{"formula": "Cs2RhF4Cl2", "sg": "I4/mmm", "case": "neutral vacant Cs site, 36-atom cell, from the pure elements", "xc": "r2SCAN+D3(BJ)", "formation energy [eV]": 5.80}
{"formula": "Sr2CoPtO6 (100) surface", "sg": "I4/m", "case": "5.2 Å film", "xc": "DFT-r2SCAN", "magnetic moment [μB/atom]": 0.11}
{"formula": "In3Al3PAs5", "sg": "Pm", "case": "Si substituting for As (site 3 of 5), 1 in 10", "xc": "DFT-r2SCAN", "lattice constant a [Å]": 7.112, "lattice constant b [Å]": 4.121, "lattice constant c [Å]": 10.25, "mean distance from the doped site to its 4 nearest neighbours [Å]": 2.533, "change in volume per atom [%]": -0.270}
{"formula": "BaMgBiH", "sg": "P3m1", "case": "(11-20) surface, 9.6 Å film", "xc": "MS-PBEl", "remark": "doubtful: it includes the strain energy of another functional's geometry", "surface energy [J/m2]": 0.49}